{"formula": "monoclinic Ti3GeO8", "sg": "P2/m", "xc": "DFT-PBE", "ΔHf [eV per atom]": -2.66}
{"formula": "monoclinic ThCN", "sg": "C2/m", "xc": "MACE-MPA-0 (machine-learned potential)", "remark": "doubtful", "ΔHf [eV per atom]": -1.04}
{"formula": "Zr5SiN8", "sg": "I-4", "xc": "DFT-PBE", "remark": "doubtful: it includes the strain energy of another functional's geometry", "ΔHf [eV per atom]": -1.25}
{"formula": "Ba2CrSeO6", "sg": "Fm-3m", "xc": "PBE+U", "ΔHf [eV per atom]": -2.24}
{"formula": "rhombohedral Sb2Te3", "sg": "R-3m", "xc": "DFT (LDA)", "ΔHf [eV per atom]": -0.13, "experiment": "formation enthalpy = -56.5 kJ/mol (rhombohedral, 298 K)"}
{"formula": "monoclinic CdNi3O4", "sg": "C2/m", "xc": "DFT-PBE", "remark": "doubtful: it includes the strain energy of another functional's geometry", "ΔHf [eV per atom]": -0.68}
{"formula": "Pb3C2Ge", "sg": "Pm", "xc": "DFT-PBEsol", "remark": "doubtful: it includes the strain energy of another functional's geometry", "ΔHf [eV per atom]": 1.20}
{"formula": "tetragonal VMo2GeSi5", "sg": "I4mm", "xc": "PET-OMat-S (machine-learned potential)", "ΔHf [eV per atom]": -0.40}
{"formula": "NaBaCeSbO6", "sg": "F-43m", "xc": "MACE-MPA-0 (machine-learned potential)", "ΔHf [eV per atom]": -2.57}
{"formula": "monoclinic In3B5As8", "sg": "Pm", "xc": "DFT (LDA)", "remark": "doubtful: it includes the strain energy of another functional's geometry", "ΔHf [eV per atom]": 0.28}
{"formula": "rhombohedral Fe3In2", "sg": "R-3m", "xc": "DFT-PBEsol", "remark": "doubtful: it includes the strain energy of another functional's geometry", "ΔHf [eV per atom]": 0.11}
{"formula": "rhombohedral Zr5Al2C3", "sg": "R-3m", "xc": "DFT-PBEsol", "ΔHf [eV per atom]": -0.77}
{"formula": "ScNbO4", "sg": "I-4m2", "xc": "DFT-PBEsol", "ΔHf [eV per atom]": -3.17}
{"formula": "orthorhombic CsAlSTe", "sg": "Pmm2", "xc": "MACE-MPA-0 (machine-learned potential)", "ΔHf [eV per atom]": -0.83}
{"formula": "monoclinic CuSnZn2O4", "sg": "C2/m", "xc": "DFT (LDA)", "remark": "doubtful: it includes the strain energy of another functional's geometry", "ΔHf [eV per atom]": -1.23}
{"formula": "2H-SiC", "sg": "P63mc", "case": "started as wurtzite", "xc": "DFT-r2SCAN", "remark": "doubtful: it includes the strain energy of another functional's geometry", "ΔHf [eV per atom]": -0.35, "experiment": "SiC (phase not stated): formation enthalpy = -0.347 eV/atom (298 K)"}
{"formula": "V4CrN5", "sg": "I4/m", "xc": "LAK", "remark": "doubtful: it includes the strain energy of another functional's geometry", "ΔHf [eV per atom]": -0.99}
{"formula": "hexagonal ordered Hf0.5Zr0.5Ni3", "sg": "P-6m2", "xc": "DFT-PBEsol", "remark": "doubtful: it includes the strain energy of another functional's geometry", "ΔHf [eV per atom]": -0.51}
{"formula": "monoclinic InGaCl2Br2", "sg": "C2/m", "xc": "rev-vdW-DF2", "ΔHf [eV per atom]": -1.00}
{"formula": "MgHf2O5", "sg": "Cmcm", "xc": "DFT-r2SCAN", "remark": "doubtful: it includes the strain energy of another functional's geometry", "ΔHf [eV per atom]": -3.67}
{"formula": "monoclinic BaZr2O5", "sg": "C2/m", "xc": "r2SCAN+rVV10", "remark": "doubtful: it includes the strain energy of another functional's geometry", "ΔHf [eV per atom]": -3.65}
{"formula": "hexagonal MoVTe4", "sg": "P-6m2", "xc": "PET-OMat-S (machine-learned potential)", "remark": "doubtful: it includes the strain energy of another functional's geometry", "ΔHf [eV per atom]": -0.29}
{"formula": "tetragonal GeBi2Te4", "sg": "I-4m2", "xc": "DFT (LDA)", "ΔHf [eV per atom]": -0.04, "experiment": "GeBi2Te4 (R-3m): formation enthalpy = -149.8 kJ/mol (298 K, EMF)"}
{"formula": "trigonal InCu2", "sg": "P-3m1", "xc": "PET-OMAD-S (machine-learned potential)", "ΔHf [eV per atom]": 0.21, "experiment": "InCu2 (η, P63/mmc): formation enthalpy = -24 kJ/mol"}
{"formula": "trigonal Zn2V2Nb2O9", "sg": "P-3c1", "xc": "PBE+U", "ΔHf [eV per atom]": -2.48}
{"formula": "orthorhombic GaAlAsBi", "sg": "Pmm2", "xc": "PET-OMAD-S (machine-learned potential)", "ΔHf [eV per atom]": -0.08}
{"formula": "trigonal TiReS3Te", "sg": "P3m1", "xc": "PBE+D3(BJ)", "ΔHf [eV per atom]": -0.64}
{"formula": "Hf4CN3", "sg": "C2/m", "case": "started as C2/m (form 2)", "xc": "DFT-PBEsol", "ΔHf [eV per atom]": -1.77}
{"formula": "tetragonal Li2CdSnS4", "sg": "I-42m", "xc": "PET-OMat-S+D3(BJ) (machine-learned potential)", "ΔHf [eV per atom]": -0.96}
{"formula": "cubic PdO2", "sg": "Fm-3m", "xc": "MACE-MPA-0 (machine-learned potential)", "ΔHf [eV per atom]": -0.18}
{"formula": "orthorhombic Si2SnGeO8", "sg": "Cmm2", "xc": "DFT (LDA)", "remark": "doubtful: it includes the strain energy of another functional's geometry", "ΔHf [eV per atom]": -2.53}
{"formula": "rhombohedral W2Ru3", "sg": "R-3m", "xc": "DFT-PBE", "ΔHf [eV per atom]": 0.16}